| compound | system | functional | remark | result |
|---|---|---|---|---|
| bilayer of α-In2Se3 (fourfold side up) on α-In2Se3 (fourfold side down) with its upper layer shifted 5/12 of the cell's long diagonal from AbBcA AcBbA stacking | at +4% biaxial strain, sites lettered from the bottom, anions in capitals, AbBcA BaCcB is at 1/3 | r²SCAN+rVV10 | not checked against measurements | stacking energy with respect to AbBcA BaCcB 15.03 meV per unit cell; interlayer spacing d (between the facing atomic planes) 3.026 Å; potential step ΔV (upper minus lower vacuum) 16.5 mV |
| clean (010) face of orthorhombic NiSi (Pnma, shortest axis b) | surface Si atom (bonded to 4 Ni and Si, and to Ni of the adsorbate; level with the adsorbate-free surface's top heavy atom) beside reacted Ni(CO)4 (split into C3NiO3 (on Ni and Si) and CO (on Ni)), coverage = 0.89/nm2 | r²SCAN+rVV10 | the thin slab distorts; the surface is metastable, as it has a lower form; other products may be lower | smallest bonded Si–Ni distance 2.33 Å; length of the longest silicon–nickel bond 2.39 Å; Si-Si bond distance 2.49 Å; Si–Ni bond length to the adsorbate 2.25 Å |
| nitrogen incorporated in place of oxygen in an amorphous oxide of In, Ga and Zn in the atomic ratio 2:1:1 | - | DD-PBE0 | a learned potential made the glass; not checked against measurements, and a related check on crystals missed; a single hole may be bound too weakly | standard deviation among sites of the thermodynamic charge transition level (+1/0) 0.42 eV; standard deviation among sites of the thermodynamic charge transition level (0/-1) 0.38 eV; site-to-site standard deviation of the charge transition level ε(+1/0) relative to the VBM 0.41 eV; site-to-site standard deviation of the charge transition level ε(0/-1) relative to the VBM 0.41 eV |
| amorphous SiOCN with 11% H (modelled as Si40O40N18C10H14) | reaction Si-C + H2 → Si-H + H-C of one molecule with one Si-C bond, lowest found in a search over such bonds | PBE0-D3(BJ) on r²SCAN+rVV10 geometries | the same calculation in r2SCAN+rVV10 missed its lab check on reaction energies; the glass is a bond-switching model | E(product) − E(empty glass) − E(free molecule) -2.35 eV |